GW (G0W0@LDA) run on trigonal CaMg2PBi in P3m1, #156, +3.6% biaxial strain in the (11-20) plane finished: calculated Eg^dir = 0.516 eV
HSE06 run on Ga4TeSeS2 in P3m1 finished: calculated Eg^dir = 1.267 eV
HSE06 run on La2ScAlO6 in I4/m finished: calculated Eg^dir = 4.931 eV
GW (G0W0@PBE) run on cubic TiSrO3 finished: calculated Eg^dir = 3.764 eV; vs experiment: smallest direct gap = 3.74 eV (photoelectrolysis quantum efficiency)
PBE0@PBE run on wurtzite AlN in P63mc, #186, +3% biaxial strain in the (0001) plane, other dimensions held finished: calculated Eg^dir = 5.530 eV; vs experiment: unstrained AlN (wurtzite, P63mc): band gap = 6.02 eV (298 K)
HSE06 run on ScInGa2N4 in Pm, +1.5% uniaxial strain along [100] finished: calculated Eg^dir = 2.483 eV
LDA run on 24R-SiC finished: calculated Eg^dir = 2.778 eV; vs experiment: SiC (cubic, F-43m): smallest direct gap = 6.0 eV (300 K)
GFN1-xTB (tight binding) run on AlB7N8 in Imm2, at 2 GPa finished: calculated Eg^dir = 0.846 eV